Compound, Functional, Remark, Result
diffusion of Zn along a Σ9 (114)[1-10] symmetrical tilt grain boundary in body-centred cubic Mo, PBEsol, the same calculation in r2SCAN missed its lab check, "energy of substitutional Zn above the most favourable Zn configuration there 0.00 eV; excess energy of the Zn_Mo–V_Mo defect complex over the most favorable Zn state there 1.51 eV; interstitial or interstitialcy Zn defect energy, with the most stable Zn state there as zero 1.05 eV"
diffusion of Zn through the fcc Rh lattice, r2SCAN, this method missed its lab check, energy of substitutional Zn above the most favourable Zn configuration there 0.00 eV; excess energy of the Zn_Rh–V_Rh defect complex over the most favorable Zn state there 1.78 eV